Calculated properties

tetragonal Pb$_2$Hg$_3$SeTe$_4$ in I4mm, no. 107
functional: PBEsol
E$_{form}$: -0.15 eV/atom

TaTi3Co12 in Immm, at 1.5 GPa
functional: PBEsol
average volume per atom: 11.4 Å³ per atom

Ag2CdGeS2Se2 in Fmm2
functional: HISS+SOC
computed electronic band gap: 1.54 eV

monoclinic C$_8$H$_4$N$_2$Se$_2$ in P2$_1$/c, no. 14, external pressure of 1 GPa
functional: r²SCAN+D3(BJ)-ATM
computed minimum direct band gap: 2.883 eV

monoclinic Cr$_2$TiTe$_2$Se$_2$ in Cm, no. 8, -1.5% strain applied along the [100] axis
functional: PBEsol
net magnetic moment μ: 0.91 μ_B/atom

half-Heusler ZrPdPb in F-43m
functional: r²SCAN
E$_{form}$: -0.65 eV/atom

TiSe in P-6m2, on the lattice of ZrSe
functional: PBEsol
Debye temperature Θ$_D$ from the average sound velocity: 389.6 K

monoclinic Cd$_2$Hg$_3$ZnSe$_6$ in Cm, no. 8, external pressure of 4 GPa
functional: r²SCAN
average volume per atom: 26.4 Å³ per atom

trigonal Hg$_3$Zn$_3$S$_4$Se$_2$ in P3m1, no. 156, +1.5% strain applied along the [11$\bar{2}$0] axis
functional: HSE06
unit-cell parameter a: 4.058 Å
length of lattice vector c: 20.09 Å
ρ: 6.219 g/cm³
mean distance to the closest neighbouring atom: 2.457 Å
shortest Zn–X distance (X in the first shell): 2.337 Å
longest Zn bond length in the first coordination shell: 2.490 Å

triclinic Ti$_4$NbW$_3$Cu$_4$ in P$\bar{1}$, no. 2
functional: HSE06
remark: doubtful: it includes the strain energy of another functional's geometry
E$_{form}$: -0.09 eV/atom

monoclinic C$_5$H$_3$Cl$_2$HgI$_2$Bi in C2/c, no. 15
functional: MN12-SX
computed minimum direct band gap: 2.410 eV

monoclinic ZrNi$_3$Ge$_4$ in Pm, no. 6
functional: optPBE-vdW
density of electronic states g(E) within roughly 0.2 eV on either side of the Fermi level: 0.472 states/eV per atom